At the DFT (r2SCAN) level, interstitial Ru in monoclinic ZrO2 [P21/c] (remark: this charge state isn't settled) shows a minimum Ru–O interatomic distance in charge state +5 of 1.90 Å.
At the harmonic transition-state theory on optB88-vdW//rev-vdW-DF2 level, the reaction RuCp2* + H* → Ru(Cp)* + CpH* on Ru(0001) precovered with 10.1 H per nm² (1.59 nm² surface supercell) (remark: the same calculation in rev-vdW-DF2 missed its lab check on clean surfaces' barriers; the search may have missed a lower arrangement of the layer; the path may rise further; only an estimate, as no saddle converged; may be too fast, as any rise to the separated fragments isn't counted) shows a log10 of the forward reaction rate per site in s⁻¹ at unit coverages and 200 °C of -3.8, a log10 of the forward reaction rate per site in s⁻¹ at unit coverages and 300 °C of -0.8 and a log10 of the forward reaction rate per site in s⁻¹ at unit coverages and 400 °C of 1.3.